{"formula": "S/Mo(110) at a coverage of 10.7 atoms/nm²", "case": "recoil ejection of S from the surface, primary knock-on atom S in the topmost position, 3 S–Mo bonds to the slab, directed along the normal toward vacuum, 0.84 nm² cell, 0 K", "xc": "r2SCAN+rVV10 on r2SCAN geometries", "remark": "the same calculation in r2SCAN missed its lab check on differences between elements' cohesive energies", "frozen-geometry removal energy E_rem of neutral S [eV]": 5.47}
{"formula": "2H-WSe2", "sg": "P63/mmc", "case": "N on Se's site next to O on Se's site, 2H polytype, at the measured lattice, charge -1, C3v symmetry, local vibrational mode: the 5th highest of 5, mostly of atoms other than the defect's N and O, degenerate, in a phonon gap", "xc": "r²SCAN", "kinetic energy fraction of the mode localised on the largest contributor of the 3 W neighbours at 2.02 Å from the defect N": 0.12, "kinetic energy fraction of the mode localized on the 2nd largest contributor of the 3 W neighbors at 2.02 Å from the defect N": 0.12, "fraction of the mode's kinetic energy on a W atom 2.02 Å from the defect's N atom (3rd largest fraction among 3 such atoms)": 0.12, "fraction of the mode's kinetic energy on a nearby Se atom": 0.06}
{"formula": "Al monomer on W(211)", "xc": "RPBE", "remark": "the same calculation in r2SCAN+rVV10 missed its lab check on metal adatoms", "adsorption energy relative to the free atom (negative = bound) [eV]": -4.252}
{"formula": "bare wurtzite ZnO(10-10)", "case": "ordered monolayer of C6H6O (R-OH → RO* + H*, R = phenyl, H* on a surface anion)", "xc": "rev-vdW-DF2", "remark": "not checked against measurements; a small difference, which magnifies errors", "ΔE per added molecule (2.39 → 2.98 molecules/nm², ΔE < 0 favorable) [eV]": -2.3, "ΔE per added molecule (2.98 → 3.98 molecules/nm², ΔE < 0 favorable) [eV]": -0.8}
{"formula": "α-Ga2O3", "sg": "R-3c", "case": "Mn on Ga's site, charge +1, 3 unpaired electrons, no free-carrier scattering, averaged over directions", "xc": "r2SCAN + T-matrix and Boltzmann transport", "remark": "this method missed its lab check on dopants that give free carriers; the defect's scattering is probably a little low; leaves out scattering by the defect's spin or reorientation", "defect concentration for a 10% reduction in lattice thermal conductivity at 300 K [cm⁻³]": 3.3e+20}
{"formula": "amorphous 5:1:6 indium-gallium-zinc oxide", "case": "O atom (bonded to 1 In, 1 Ga and 1 Zn at 1.85 to 2.12 Å), defect-free, melt-quenched sample 5", "xc": "LAK on r2SCAN geometries", "remark": "such values missed their lab check; a learned potential made the glass; the sign means little, as η is near 1", "¹⁷O NMR quadrupolar coupling parameter C_Q [MHz]": -4.42}
{"formula": "rhodium aluminide", "sg": "Pm-3m", "case": "S at an interstitial site (S_i), ground-state configuration, S adjacent to 2 Al and 4 Rh, S2 gas as the S reservoir", "xc": "PBEsol on rescaled r2SCAN geometries", "remark": "not checked against measurements; the small cell strains the interstitial, raising its energy", "heat of solution without zero-point correction [eV]": 4.49, "energy of solution corrected for zero-point vibrations using r2SCAN frequencies [eV]": 4.54}
{"formula": "clean NiSi(010) (Pnma setting, b the shortest axis)", "case": "C atom (bonded to H, N and C, and to Si of the surface) of intact adsorbed pyrrole, adsorbed at an areal density of 0.89/nm²", "xc": "PBEsol ΔSCF on r2SCAN+rVV10 geometries", "remark": "not checked against measurements; the thin slab distorts; the surface is metastable, as it has a lower form", "core-level C 1s binding-energy shift (relative to C bonded to H, N and C in gaseous pyrrole, after adding the adsorbate-free surface's work function) [eV]": -0.58}
{"formula": "w-aluminum nitride", "case": "missing N atom next to Hf incorporated on the Al sublattice (v_N–Hf_Al), ground-state configuration in each charge state", "xc": "DD-r2SCAN", "remark": "not checked against measurements", "defect relaxation volume in charge state -1 at EF = E_VBM [Å³]": 7.1, "ΔV_rel (q = -1, EF = EC) [Å³]": 0.1, "strain derivative of the defect formation energy, dE_f/dε, for biaxial tension in the (001) plane, q = -1, EF at the VBM [meV/%]": -246, "minimum ∂E_form/∂ε over orientations, uniaxial tension along [100] with lateral relaxation, charge state -1, Fermi level at Ev [meV/%]": -126, "max. dE_f/dε over orientations (uniaxial stress ∥ [100], tensile ε > 0, q = -1, EF = E_VBM) [meV/%]": -69}
{"formula": "α-AlF3, (11-20) surface", "case": "ligand transfer F* + AlCl(CH3)2 → Cl* + AlF(CH3)2, which hands Cl to a top Al atom (originally bonded to 5 F), 1.39 nm² surface cell", "xc": "ωB97M-V//r2SCAN+rVV10", "remark": "not checked against measurements", "energy of the most strongly bound state found relative to the separated reactants [eV]": -2.44, "reaction energy from the most strongly bound state found to the separated products [eV]": 2.46}
{"formula": "rutile tin dioxide", "sg": "P4_2/mnm", "case": "N incorporated on the O sublattice (N_O), spin-polarized, total moment 1 μB at charge state 0 and 0 μB at charge state -1", "xc": "r2SCAN + one-dimensional multiphonon theory with HSE06 coupling", "remark": "other routes probably dominate; depends on where the coupling is taken; such values missed their lab check badly, and real capture can be far faster", "σn(T = 300 K) for direct multiphonon capture of an electron at a defect of charge 0 [cm²]": 3.5e-22}
{"formula": "non-crystalline In-Zn oxide of metal composition In:Zn = 1:5", "case": "O atom (neighbours Zn at 1.94 Å (which has 4 O), Zn at 1.98 Å (4 O), Zn at 2.02 Å (3 O), Zn at 2.07 Å (4 O); 2.95 Å from the defect) at an O vacancy holding one H (charge +1; as H on metal; the missing O was bonded to 1 In and 3 Zn; nearest metals Zn at 2.0 Å, Zn at 2.2 Å, In at 2.6 Å, Zn at 2.7 Å and Zn at 3.2 Å)", "xc": "LAK on r2SCAN geometries", "remark": "such values missed their lab check; a learned potential made the glass", "¹⁷O NMR quadrupolar coupling parameter C_Q [MHz]": -1.67, "asymmetry parameter of the nuclear quadrupole interaction": 0.25}
{"formula": "OH-terminated amorphous HfO2 (6.7 OH nm⁻²)", "case": "C atom (in C12H33HfN4; bonded to 2 H, N and C; C-N 1.48 Å, C-C 1.51 Å) of reacted Hf(NEtMe)4 (turned into C12H33HfN4 (with H from the slab, on O)), adsorbed at an areal density of 0.42/nm²", "xc": "HSE06 ΔSCF on r2SCAN+rVV10 geometries", "remark": "not checked against measurements; one small patch, and a learned potential made the glass; other products may be lower", "XPS chemical shift of C 1s vs. C bonded to 2 H, N and C in Hf(NEtMe)4(g) [eV]": -0.40}
{"formula": "4H-SiC", "sg": "P63mc", "case": "Se on C's site, 4H polytype, charge +1, spin 1/2, on the hexagonal site of C, about Cs symmetry, nucleus: Si with 4 C at 1.88 to 1.90 Å, 2.68 Å from the atom with the most spin", "xc": "PBEsol on HSE06 geometries", "remark": "the isotropic part lacks core polarization", "Si-29 contact hyperfine constant [MHz]": 1.38, "²⁹Si anisotropic hyperfine parameter b (with A∥ = a + 2b) [MHz]": -1.94}
{"formula": "polar orthorhombic (Pca21) HfO2 with Sc on 9.38% of the cation sites and P on 9.38% of the cation sites", "case": "stress-free, one quasi-random Hf26Sc3P3O64 cell, uniform polarization reversal with oxygen crossing the cation planes, through Pbcm", "xc": "LDA", "remark": "the same calculation in r2SCAN+rVV10 missed its lab check; real films switch at far lower fields", "intrinsic coercive field from the maximum slope of the switching path, forward [MV/cm]": 32.6, "intrinsic coercive field from max. dE/dP along the path, backward switching [MV/cm]": 43.8}
{"formula": "monoclinic (P21/c) Hf0.5Zr0.5O2 with Y on 12.5% of the cation sites and W on 6.25% of the cation sites", "case": "stress-free, one quasi-random Hf13Zr13Y4W2O64 cell", "xc": "r²SCAN", "remark": "not checked against measurements", "energy relative to the polar o-phase (Pca2_1) [meV per formula unit]": -43.3}